Crystal & Space group & System & Theory & Result & experimental value \\
\hline
Ni$_4$FeRu$_3$ & R$\bar{3}$m, #166 & at 5 GPa & PBE & lattice parameter a 5.141 Å; cell parameter along the c axis 12.57 Å; crystal density 10.28 g/cm^3; average nearest-neighbor distance ⟨d$_{NN}$⟩ 2.568 Å; shortest center-to-vertex distance in the Ru coordination polyhedron 2.568 Å; largest Ru–ligand distance in the first coordination shell 2.570 Å & - \\
Ba$_3$ZrHf$_2$O$_9$ & P4/mmm, #123 & -0.5% (001) biaxial strain & PBEsol & lattice parameter a 4.137 Å; cell parameter along the c axis 12.51 Å; crystal density 7.789 g/cm^3; average nearest-neighbor distance ⟨d$_{NN}$⟩ 2.241 Å; shortest center-to-vertex distance in the O coordination polyhedron 2.069 Å; largest O–ligand distance in the first coordination shell 2.104 Å & - \\
CuPt-ordered Ga2PAs & R3m & +2% biaxial strain in the (0001) plane & PBEsol & lattice parameter a 4.000 Å; cell parameter along the c axis 19.06 Å; crystal density 4.628 g/cm^3; average nearest-neighbor distance ⟨d$_{NN}$⟩ 2.397 Å; shortest center-to-vertex distance in the Ga coordination polyhedron 2.358 Å; largest Ga–ligand distance in the first coordination shell 2.451 Å & - \\
TaNbC$_2$ & R$\bar{3}$m, #166 & -1.5% (0001) biaxial strain & LDA & lattice parameter a 3.083 Å; cell parameter along the c axis 15.53 Å; crystal density 11.61 g/cm^3; average nearest-neighbor distance ⟨d$_{NN}$⟩ 2.196 Å; shortest center-to-vertex distance in the Ta coordination polyhedron 2.192 Å; largest Ta–ligand distance in the first coordination shell 2.192 Å & - \\
Nb$_3$Ni$_{20}$B$_6$ & Fm$\bar{3}$m, #225 & - & PBE & lattice parameter a 10.59 Å & - \\
Ca$_2$Mn$_6$As$_5$ & I4/mmm, #139 & - & PBE & lattice parameter a 3.862 Å; cell parameter along the c axis 29.88 Å & - \\
VNbTi2Si4 & Pmmm & at 2.5 GPa & r²SCAN & lattice parameter a 3.499 Å; b 4.324 Å; cell parameter along the c axis 7.491 Å; crystal density 5.156 g/cm^3; average nearest-neighbor distance ⟨d$_{NN}$⟩ 2.553 Å & - \\
Sn$_5$MgO$_6$ & P4mm, #99 & +0.75% (001) biaxial strain & r2SCAN+D3(BJ) & lattice parameter a 3.849 Å; cell parameter along the c axis 14.13 Å; crystal density 5.663 g/cm^3; average nearest-neighbor distance ⟨d$_{NN}$⟩ 2.162 Å; shortest center-to-vertex distance in the Sn coordination polyhedron 2.207 Å; largest Sn–ligand distance in the first coordination shell 2.254 Å & - \\
GaAlAsSb & R3m & - & PBE & lattice parameter a 4.247 Å; cell parameter along the c axis 20.78 Å; crystal density 4.504 g/cm^3; average nearest-neighbor distance ⟨d$_{NN}$⟩ 2.545 Å & - \\
InGaAs$_2$ & P3m1, #156 & -0.8% (0001) biaxial strain & r²SCAN & lattice parameter a 4.117 Å; cell parameter along the c axis 13.78 Å; crystal density 5.490 g/cm^3; average nearest-neighbor distance ⟨d$_{NN}$⟩ 2.512 Å; shortest center-to-vertex distance in the In coordination polyhedron 2.580 Å; largest In–ligand distance in the first coordination shell 2.645 Å & - \\
FePtNi$_2$ & Pmm2, #25 & -1.5% (001) biaxial strain & PBE & lattice parameter a 3.603 Å; b 3.657 Å; cell parameter along the c axis 7.480 Å; crystal density 12.41 g/cm^3; average nearest-neighbor distance ⟨d$_{NN}$⟩ 2.531 Å; shortest center-to-vertex distance in the Fe coordination polyhedron 2.490 Å & - \\
InAlN$_2$ & P3m1, #156 & +1% (0001) biaxial strain & PBEsol & lattice parameter a 3.340 Å; cell parameter along the c axis 5.417 Å; crystal density 5.387 g/cm^3; average nearest-neighbor distance ⟨d$_{NN}$⟩ 1.960 Å; shortest center-to-vertex distance in the Al coordination polyhedron 1.869 Å; largest Al–ligand distance in the first coordination shell 2.000 Å & - \\
lithium niobate-type TiFeO$_3$ & - & - & PBE & lattice parameter a 5.115 Å; cell parameter along the c axis 13.81 Å; crystal density 4.830 g/cm^3; average nearest-neighbor distance ⟨d$_{NN}$⟩ 1.941 Å; shortest center-to-vertex distance in the Ti coordination polyhedron 1.912 Å; largest Ti–ligand distance in the first coordination shell 2.122 Å & a = 5.124, c = 13.733 Å (LiNbO3-type, natural grains in shocked meteorite, electron diffraction), density = 4.9 g/cm³ (wangdaodeite (LiNbO3 type)) \\
GaAl3As3Sb & R3m & - & r²SCAN & lattice parameter a 4.102 Å; cell parameter along the c axis 40.27 Å; crystal density 4.222 g/cm^3; average nearest-neighbor distance ⟨d$_{NN}$⟩ 2.480 Å & - \\
NaCl-type LuS & - & - & PBE & lattice parameter a 5.378 Å; crystal density 8.842 g/cm^3; average nearest-neighbor distance ⟨d$_{NN}$⟩ 2.689 Å & a = 5.323 Å (cubic) \\
Hf$_2$ZrTiO$_8$ & P2, #3 & -1% (001) biaxial strain & PBEsol & lattice parameter a 5.494 Å; b 5.500 Å; cell parameter along the c axis 5.907 Å; crystal density 6.548 g/cm^3; average nearest-neighbor distance ⟨d$_{NN}$⟩ 1.988 Å; shortest center-to-vertex distance in the Ti coordination polyhedron 1.941 Å & - \\
NaFeO$_2$ & C2/m, #12 & -2% (001) biaxial strain & PBEsol & lattice parameter a 5.223 Å; cell parameter along the c axis 5.627 Å; crystal density 4.567 g/cm^3; lattice strain perpendicular to the (001) planes 0.928 % & unstrained NaFeO2 (phase not stated): density = 4.05 g/cm³ \\
CrFeB4 & P-6m2 & -1% uniaxial strain along [1-100] & PBEsol & lattice parameter a 2.758 Å; cell parameter along the c axis 6.931 Å; crystal density 5.455 g/cm^3; average nearest-neighbor distance ⟨d$_{NN}$⟩ 1.865 Å; shortest center-to-vertex distance in the Cr coordination polyhedron 2.123 Å; largest Cr–ligand distance in the first coordination shell 2.129 Å & - \\
FeNiB & Ima2 & - & PBEsol & lattice parameter a 4.187 Å; b 4.989 Å; cell parameter along the c axis 4.958 Å; crystal density 8.040 g/cm^3; average nearest-neighbor distance ⟨d$_{NN}$⟩ 2.113 Å; shortest center-to-vertex distance in the Fe coordination polyhedron 2.125 Å & - \\
Hf$_2$ZrNbO$_8$ & P$\bar{4}$m2, #115 & +2.4% (001) biaxial strain & PBEsol & lattice parameter a 3.641 Å; cell parameter along the c axis 10.09 Å; crystal density 8.302 g/cm^3; average nearest-neighbor distance ⟨d$_{NN}$⟩ 2.081 Å; shortest center-to-vertex distance in the Zr coordination polyhedron 2.093 Å; largest Zr–ligand distance in the first coordination shell 2.093 Å & - \\
Sc$_4$GaAl$_3$N$_8$ & Pm, #6 & under uniaxial strain of +1% in the [100] direction & PBEsol & lattice parameter a 6.127 Å; b 3.051 Å; cell parameter along the c axis 9.122 Å; crystal density 4.567 g/cm^3; average nearest-neighbor distance ⟨d$_{NN}$⟩ 2.077 Å; shortest center-to-vertex distance in the Al coordination polyhedron 1.981 Å & - \\
Sr$_4$Mn$_6$WO$_{16}$ & I$\bar{4}$m2, #119 & - & PBE+U & lattice parameter a 9.658 Å; cell parameter along the c axis 9.918 Å & - \\
CdZn$_3$O$_4$ & P3m1, #156 & - & PBE & lattice parameter a 3.356 Å; cell parameter along the c axis 11.05 Å; crystal density 5.740 g/cm^3; average nearest-neighbor distance ⟨d$_{NN}$⟩ 2.018 Å & - \\
InGa$_4$P$_2$Sb$_3$ & R3m, #160 & -1.5% (0001) biaxial strain & PBEsol & lattice parameter a 4.134 Å; cell parameter along the c axis 51.81 Å; crystal density 5.333 g/cm^3; average nearest-neighbor distance ⟨d$_{NN}$⟩ 2.474 Å; shortest center-to-vertex distance in the In coordination polyhedron 2.539 Å; largest In–ligand distance in the first coordination shell 2.816 Å & - \\